First-principles data

DFT (PBE) predicts that hexagonal InGaO3 (+0.5% uniaxial strain along [0001]) has a ΔE vs. the undeformed cell of 0.176 meV atom⁻¹ and a uniaxial stress (tension positive) of 1.013 GPa.
r2SCAN meta-GGA predicts that 3C-SiC (F-43m) (+3.6% uniaxial strain along [110]) has a ΔE vs. the undeformed cell of 19.01 meV atom⁻¹ and a uniaxial stress (tension positive) of 16.03 GPa.
PET-MAD-S 1.6 (machine-learned potential) gives α-Zr (P63/mmc, #194) (-3.6% biaxial strain in the (0001) plane) a ΔE vs. the undeformed cell of 32.69 meV atom⁻¹ and a direction-averaged in-plane stress σ_ip (positive for tension) of -6.147 GPa.
MACE-MPA-0 (machine-learned potential) predicts that TiSi6C7 (R3m, #160) (-0.75% biaxial strain in the (0001) plane) has a ΔE vs. the undeformed cell of 1.904 meV atom⁻¹ and a direction-averaged in-plane stress σ_ip (positive for tension) of -3.736 GPa.
rev-vdW-DF2 gives ordered MoS0.5Te1.5 (P3m1, #156) (+1% biaxial strain in the (0001) plane) a ΔE vs. the undeformed cell of 2.324 meV atom⁻¹ and a direction-averaged in-plane stress σ_ip (positive for tension) of 1.685 GPa.
PET-OMat-S (machine-learned potential) predicts that La3FeAl2O9 (P4/mmm, #123) (+0.8% biaxial strain in the (001) plane) has a ΔE vs. the undeformed cell of 1.335 meV atom⁻¹ and a direction-averaged in-plane stress σ_ip (positive for tension) of 2.286 GPa.
PET-MAD-S 1.6+D3(BJ) (machine-learned potential) gives RbOH (Cmcm, #63) (+3% shear strain between [010] and [001]) a ΔE vs. the undeformed cell of 0.178 meV atom⁻¹ and a τ_shear of 0.129 GPa.
PET-MAD-S 1.6 (machine-learned potential) predicts that monoclinic CoGe (+3% biaxial strain in the (001) plane) has a ΔE vs. the undeformed cell of 19.75 meV atom⁻¹ and a direction-averaged in-plane stress σ_ip (positive for tension) of 7.634 GPa.